DFT results

| formula | symmetry | system | theory | remark | surface energy [J/m²] | experiment |
|---|---|---|---|---|---|---|
| delta-Ni2Si(010) surface | - | film 7.4 angstroms in thickness | SevenNet-0 (machine-learned potential) | - | 1.67 | - |
| Ga2PAs | P3m1 | (11-20) surface, 5.9 Å film | PBEsol+D3(BJ) | doubtful: it includes the strain energy of another functional's geometry | 1.02 | - |
| ordered Sc0.75Al0.25N(11-20) surface | R-3m, No. 166 | film 4.7 angstroms in thickness | MACE-MPA-0 (machine-learned potential) | - | 2.62 | - |
| TiGe(0001) surface | P63/mmc, No. 194 | film 7.6 angstroms in thickness | PBEsol | doubtful: it includes the strain energy of another functional's geometry | 1.36 | - |
| IrTaSi(010) surface | Pnma, No. 62 | film 3.8 angstroms in thickness | PBEsol | - | 2.79 | - |
| SnZrO4(001) surface | I41/amd, No. 141 | film 3.4 angstroms in thickness | MACE-MPA-0+D3(BJ) (machine-learned potential) | - | 1.60 | - |
| BaSn | Cmcm | (001) surface, 9.5 Å film | PBEsol | - | 0.60 | - |
| ZrO2 | P42/nmc | (100) surface, 5.4 Å film | r2SCAN+rVV10 | doubtful: it includes the strain energy of another functional's geometry | 2.09 | ZrO2 (tetragonal, P42/nmc): mean surface energy 0.9 J/m² (nanostructure, surface enthalpy, nanocrystalline samples, area from XRD crystallite size, oxide melt solution calorimetry) |
| ordered PbS0.5Se0.5(110) surface | P2/m, No. 10 | film 11.0 angstroms in thickness | PET-OMat-S (machine-learned potential) | - | 0.36 | - |
| Al4CuRu(11-20) surface | R-3m, No. 166 | film 4.1 angstroms in thickness | vdW-DF2 | doubtful: it includes the strain energy of another functional's geometry | 1.22 | - |
| wurtzite HgS(10-10) surface | P63mc, No. 186 | film 3.6 angstroms in thickness | PBEsol | - | 0.17 | - |
| rhombohedral In2O3(0001) surface | - | film 4.8 angstroms in thickness | PBEsol | - | 1.25 | - |
| ordered HgSe0.4Te0.6(11-20) surface | R3m, No. 160 | film 4.5 angstroms in thickness | PET-OMAD-S (machine-learned potential) | - | 0.13 | - |
| GaZrH3(001) surface | Cmcm, No. 63 | film 10.9 angstroms in thickness | SevenNet-0 (machine-learned potential) | doubtful: the cells may differ in a second way, such as a distortion that only some of them made, so their differences needn't come from the stated change | 0.68 | - |
| RhLaGe3(100) surface | I4mm, No. 107 | film 8.9 angstroms in thickness | optB88-vdW | doubtful: it includes the strain energy of another functional's geometry | 1.07 | - |
| CoMo2S4(001) surface | C2/m, No. 12 | film 16.1 angstroms in thickness | PBE | - | 1.90 | - |
| LaTaO4 | Cmc21 | (010) surface, 22.0 Å film | MACE-MPA-0 (machine-learned potential) | - | 0.69 | - |
| W2MoSi6 | C222 | (001) surface, 6.6 Å film | PBE | doubtful: it includes the strain energy of another functional's geometry | 2.07 | - |
| CuGaSSe | Cc | (010) surface, 11.5 Å film | PBE | doubtful: it includes the strain energy of another functional's geometry | 0.33 | - |
| WTi(010) surface | Cmmm, No. 65 | film 6.8 angstroms in thickness | EAM (force field) | - | 1.93 | - |
| anatase HfO2(001) surface | I41/amd, No. 141 | film 13.1 angstroms in thickness | r2SCAN | doubtful: it includes the strain energy of another functional's geometry | 1.46 | - |
| L11 NiCu | R-3m | (10-10) surface, 6.4 Å film | MEAM (force field) | - | 1.58 | - |
| ordered Na0.5Li0.5O2(110) surface | P2/m, No. 10 | film 5.1 angstroms in thickness | PBE+D3(BJ) | doubtful: it includes the strain energy of another functional's geometry | 0.37 | - |
| Te(001) surface | Pm-3m, No. 221 | film 6.4 angstroms in thickness | r2SCAN | - | 0.26 | - |
| wurtzite AlN(10-10) surface | P63mc, No. 186 | film 13.6 angstroms in thickness | BLYP | doubtful: it includes the strain energy of another functional's geometry | 2.21 | - |
| FeNbSb(110) surface | F-43m, No. 216 | film 8.4 angstroms in thickness | SevenNet-0 (machine-learned potential) | - | 1.27 | - |
| ordered W0.5Mo0.5(100) surface | Cmmm, No. 65 | film 9.4 angstroms in thickness | PBE | doubtful: it includes the strain energy of another functional's geometry | 3.61 | - |
| InAg3(100) surface | C2/m, No. 12 | film 10.1 angstroms in thickness | PET-OMat-S (machine-learned potential) | - | 0.56 | - |
| MnSb4(110) surface | C2/m, No. 12 | film 7.9 angstroms in thickness | RPBE | doubtful: it includes the strain energy of another functional's geometry | 0.49 | - |
| TaYO4(001) surface | P21/c, No. 14 | film 11.3 angstroms in thickness | MACE-MPA-0+D3(BJ) (machine-learned potential) | - | 1.37 | - |
| NiAs-type SnCu | P63/mmc | (10-10) surface, 14.2 Å film | MACE-MPA-0 (machine-learned potential) | - | 0.63 | - |
| alpha-quartz GeO2(0001) surface | - | film 9.4 angstroms in thickness | PBEsol+D3 | - | 1.25 | - |